Computed values

Calculations on La2O6PbZr [R32, #155] with r²SCAN+rVV10 yield a volume of 17.2 Å³ per atom. With HSE06, we obtain for CrAsSe [Pca21] (spins up-up-down-down) a largest spin moment on one atom of 3.140 μB. With HSE06, we obtain for GaLiSe4Sn [Aem2, #39] a volume of 26.8 Å³ per atom. With PBEsol, we obtain for MnPt7 [I4/mmm, #139] (uniaxially strained by +1.5% along [110], zero transverse strain) a magnetic moment of 0.56 μB per atom. With HSE06+D3, we obtain for GeCl3F3Si [C2/m] an electron effective mass of 0.86 electron masses. With revTPSS, we obtain for C2SiZr [P3m1, #156] (remark: doubtful: it includes the strain energy of another functional's geometry) a formation energy of -0.09 eV per atom. Calculations on Fe5Mn2Pd [Imm2, #44] with PBEsol (remark: not the ground state) yield a density of states within about 0.2 eV of the Fermi level of 1.140 states/eV per atom, a spin polarisation near the Fermi level of -5.04 % and a largest spin moment on one atom of 2.223 μB. With PBEsol, we obtain for Ni [R-3m, #166] a lattice constant a of 2.447 Å, a lattice constant c of 18.06 Å, a density of 9.368 g/cm³ and a mean distance to the nearest neighbour of 2.447 Å. Experimentally, Ni (fcc, Fm-3m) has a density of 8.9 g/cm³ (298 K).